tetragonal InY₄Se₃ (space group I4/mmm), neutral V_In, 32-atom cell, from the pure elements
functional: MACE-MPA-0 (machine-learned potential)
energy of formation: 1.30 eV

triclinic Hg₄Cd₂SeS₅ (space group P1)
functional: MACE-MPA-0+D3(BJ) (machine-learned potential)
cell volume per atom: 26.4 Å3/atom

orthorhombic NiPt₂Ag₂Fe₅ (space group Pmm2)
functional: HSE06 hybrid DFT
magnetization M: 1.74 μB/atom

monoclinic Sn₂CaK₂S₄ (space group C2/m)
functional: PET-OMAD-S (machine-learned potential)
cell volume per atom: 30.1 Å3/atom

monoclinic Zr₃Hf₂Se₄Te₆ (space group Cm)
functional: rev-vdW-DF2
remark: doubtful: it includes the strain energy of another functional's geometry
E_form: -1.07 eV atom⁻¹

V7Mo2 (space group C2/m), (100) surface, 9.0 Å film
functional: HSE06 hybrid DFT
E_vac − E_F: 3.76 eV

GaAlBP3 (space group P3m1), neutral B-on-P antisite (site 2 of 6), 48-atom cell, from the pure elements
functional: SevenNet-l3i5+D3(BJ) (machine-learned potential)
energy of formation: 2.62 eV

orthorhombic Ga₄Au₂YCa (space group Amm2), neutral V_Ga (site 1 of 2), 32-atom cell, from the pure elements
functional: vdW-DF-C09
remark: doubtful: it includes the strain energy of another functional's geometry
energy of formation: 1.55 eV

Ni5Si, (010) film, about 11 Å thick, with Pt for the outermost Ni
functional: r2SCAN meta-GGA
calculated bandgap energy: 0.00 eV

trigonal In₃CuPt₂La₃ (space group P31m), Sr_La, 1 in 9
functional: r2SCAN meta-GGA
DOS near E_F (about ±0.4 eV): 0.543 states/eV per atom

rhombohedral AuK₃Se₂ (space group R-3c), neutral Se_Au, 24-atom cell
functional: DFT (PBEsol)
net magnetic moment of the simulation cell (spin only): 1 μ_B
maximum local spin moment: 0.239 μ_B

hexagonal Ta₄SbS₇ (space group P-6m2), middle pair
functional: r2SCAN+D3(BJ)
DOS near E_F (about ±0.4 eV): 0.481 states/eV per atom
pair binding energy (negative = bound): -0.115 eV